Simulation summary

formula, space group, system, theory, E_form [eV/atom], observed
monoclinic AgUS3, "C2/m, No. 12", -, r²SCAN, -1.1, -
trigonal BS, "P-3m1, No. 164", -, optB86b-vdW, -0.5, -
Ti3Pt3GaGeSi, Cm, -, r²SCAN, -0.9, -
triclinic Tl5VO5, "P1, No. 1", non-spin-polarized, r²SCAN+rVV10, -1.4, -
tetragonal InAl4N5, "I-4, No. 82", -, r²SCAN+rVV10, -1.3, -
monoclinic CuNi3O4, "C2/m, No. 12", -, r²SCAN+U+rVV10, -1.1, -
rhombohedral PbSc3Te6, "R-3, No. 148", -, r²SCAN, -1.1, -
orthorhombic Cs3AsTe4, "Pnma, No. 62", -, r²SCANh, -0.8, -
orthorhombic SnSe, "Pnma, No. 62", -, HSE06+D3, -0.5, formation enthalpy -0.46 eV/atom (298.15 K)
rhombohedral YGa3(BO3)3(OH)3, "R3, No. 146", -, r²SCAN, -2.3, -
rhombohedral Rb2Na2Sn2Sb2BrCl, "R3m, No. 160", -, HSE06+D3, -1.0, -
trigonal Y3C12Se2, "P-3m1, No. 164", -, rev-vdW-DF2, -0.5, -
pyrite IrO2, -, -, r²SCAN, -0.9, IrO2 (P42/mnm): formation enthalpy -242.7 kJ/mol (298.15 K)
AgGaI4, I-4, -, r²SCAN, -0.5, -
monoclinic Ca2ScIn2GaO8, "P21/m, No. 11", -, HSE, -2.5, -
orthorhombic FeBeB, "Cmcm, No. 63", -, r²SCAN, -0.2, -
cubic TmHO, "P-43m, No. 215", -, r²SCAN, -2.5, -
Ba2Sr2Bi3SnO12, R-3, -, r²SCAN+rVV10, -2.2, -
monoclinic Dy2ScAlO6, "P21/c, No. 14", -, r²SCAN+rVV10, -3.8, -
orthorhombic V3NiB5, "Cmcm, No. 63", -, r²SCAN, -0.7, -
orthorhombic CuGe2P3, "Imm2, No. 44", -, r²SCAN+rVV10, -0.1, -
trigonal Ga2BiSb2, "P3m1, No. 156", -, r²SCAN, -0.2, -
AlB2-type CrB2, -, -, r²SCAN, -0.4, formation enthalpy -130 kJ/mol (298 K)
VO2F, Pmna, -, r²SCAN, -2.6, -